| Crystal | Space group | Method | Result |
|---|---|---|---|
| Ga2Zr4S | Pbam | DFT-r2SCAN | average volume per atom 21 Å3/atom |
| TiLaO2N | I2_12_12_1 | DFT-r2SCAN | crystallographic density Dx 6.29 g/cm3; energy above the convex hull of competing phases -4 meV atom⁻¹; atomization energy per atom 6.81 eV/atom |
| Sc2Li4O5 | Cmmm | Boltzmann equation in r²SCAN | fractional contribution of intermode tunnelling to κph at T = 300 K from the phonon Boltzmann equation in r2SCAN 11.62 %; κph anisotropy ratio (max/min, 300 K, r2SCAN-BTE) 1.17; r2SCAN BTE phonon thermal conductivity κph in the direction of poorest heat conduction at 300 K 5.75 W/(m K); mean relative phonon linewidth at 300 K (BTE, r2SCAN) 5.64 %; average lattice thermal conductivity at 300 K (r2SCAN) 6.41 W/(m K) |
| Mn2Co4GaGe | R-3m | r²SCAN+DMFT at 600 K with a fixed double counting, paramagnetic, with an assumed rate for phonons | DMFT resistivity at 600 K 190.9 micro-ohm cm; paramagnetic-state thermoelectric power at 600 K from dynamical mean-field theory -9 μV/K |
| GaIn7P8 | F-43m | r²SCAN+rVV10 | ΔHf -0.4 eV/atom |
| Pd3Mg2Sb(01-12) slab | P-3m1 | DFT-r2SCAN | surface formation energy 0.9 J/m2 |
| SrYSi4N7 | P63mc | DFT-r2SCAN | ΔHf -1.5 eV/atom |
| gamma-AlBaF5(110) slab | - | r²SCAN+rVV10 | surface formation energy 0.7 J/m2 |
| HgLa3O(010) slab | Imma | DFT-r2SCAN | surface formation energy 0.9 J/m2 |
| Ce2Rb2S5 | Cmce | DFT-HSE06 | calculated energy gap 1.5 eV |
| LaSrNaBr6 | P3 | DFT-HSE06 | average volume per atom 30 Å3/atom |
| CaGeN2 | I-42d | r²SCAN's bands fitted to HSE06's (with spin-orbit coupling) | HSE06+SOC band gap of the bands used 4.03 eV |